First-principles data

Calculations on interstitial O in amorphous InGaZnO4 (cooled at 3 K/ps) (at a site where it rests at charge 0 as a peroxide ion, with O bonded to Ga at 1.93 Å, Ga at 1.94 Å, and O bonded to In at 2.25 Å, Zn at 2.38 Å) with DFT-r2SCAN (remark: a learned potential made the glass; not checked against measurements, and a related check on crystals missed; the RPA puts such levels lower in energy; one site in one model) yield a transition level below conduction band (0/-2) of 0.61 eV.